First-principles data

crystal & case & functional & remark & result \\
\hline
free-standing Hf0.5Zr0.5O2 slab (parent phase: non-polar orthorhombic Pbcn, orientation: (100), cation layers: 6) & planes indexed in a 4.9 × 5.7 × 5.2 Å lattice, alternating hafnium and zirconium planes, 2 F replacing oxygen at each of 1 site(s) per 30 Å² per face & r2SCAN+rVV10 & not checked against measurements & average bond length of 3-fold coordinated surface O 2.08 Å; average Bader charge of 3-fold coordinated surface O -1.31 e \\
isolated HfO2(011) slab of 5 cation layers cleaved from the bulk polar orthorhombic Pmn21 phase & indexed on a 3.4 × 5.1 × 3.8 Å cell, with 2 × (O replaced by 2 F) on each face per 43 Å² cell, faces named by its polarization as cut & r2SCAN+rVV10 & not checked against measurements; the film left that phase as it relaxed, and what it became depends on the search & average metal–oxygen bond distance for O bonded to 3 cations at the negatively poled surface 2.11 Å; mean atoms-in-molecules (AIM) charge per O atom bonded to 3 cations at the negative (P−) polar face -1.29 e; average metal–oxygen bond distance for O bonded to 4 cations at the negatively poled surface 2.19 Å; mean atoms-in-molecules (AIM) charge per O atom bonded to 4 cations at the negative (P−) polar face -1.34 e \\
freestanding Al2O3 thin film with (-201) surfaces and 6 cation layers derived from the bulk θ structure (C2/m) & indices based on a 11.8 × 2.9 × 5.6 Å unit cell, 2×1 supercell, coverage of 2 H2O per 41 Å² on each side & r2SCAN+rVV10 & not checked against measurements & average bond length of 3-fold coordinated surface O 1.81 Å; average Bader charge of 3-fold coordinated surface O -1.67 e; average M–OH bond length for surface OH coordinated to 1 cation 1.71 Å; average net charge from Bader analysis of surface OH coordinated to 1 metal center -0.83 e; average M–OH bond length for surface OH coordinated to 3 cations 1.98 Å; avg. OH Bader charge (at the surface, bound to 3 cations) -0.85 e \\
unsupported 4-cation-layer slab model of the rutile (P42/mnm) SnO2 (110) surface & 2×1 cell (43 Å²), 1 O on each side, each exchanged for 2 F & r2SCAN+rVV10 & not checked against measurements & average bond length of 3-fold coordinated surface O 2.06 Å; average Bader charge of 3-fold coordinated surface O -1.28 e \\